Computed values

amorphous SiO$_{2}$ slab terminated with OH at an areal density of 4.1 nm⁻², etch step (*O)SiCl3 + HCl(g) → *OH + SiCl4(g) (HCl breaking the last Si-O back bond; once the site has reacted with 2 HCl), Si site with initial bond lengths Si-O 1.61 Å and Si-Cl 2.01, 2.03, 2.04 Å, breaking the 1.61 Å bond, 1.45 nm² cell
functional: r2SCAN+rVV10
remark: one patch of a glass that a learned potential made; one site of one small amorphous model; the surface is metastable, as it has a lower form
r(O–H) (newly formed bond, product): 0.98 angstrom